Computed values

formula  space group  functional  softest optical mode frequency at q = 0 (negative if unstable) [cm-1]
ordered Hf₀.₂₅Zr₀.₇₅SO  Cmmm  MACE-MPA-0 (machine-learned potential)  -34.55
Al₂Ga₂Sc₃LuO₁₂  R3  SevenNet-0 (machine-learned potential)  114.2